Calculated properties

| formula | space group | system | functional | calculated smallest direct gap [eV] |
|---|---|---|---|---|
| KCuH3 | I4/mmm | on the lattice of KAuH3 | HSEsol | 2.300 |
| C3H5NTe2 | P-1 | at 4 GPa | PBEsol0 | 2.703 |